Calculated properties

| Formula | Symmetry | Method | Maximum atomic magnetic moment μ_max [Bohr magnetons] | Spontaneous magnetization [T] | Energy of the lowest non-ferromagnetic order relative to the ferromagnetic state [meV per magnetic atom] |
|---|---|---|---|---|---|
| LuWO4 | P2/c | r²SCAN+U+rVV10 | 0.39 | 0.00 | -2 |
| Ni2GaO4 | Imma | DFT-HSE06 | 1.70 | 0.51 | 50 |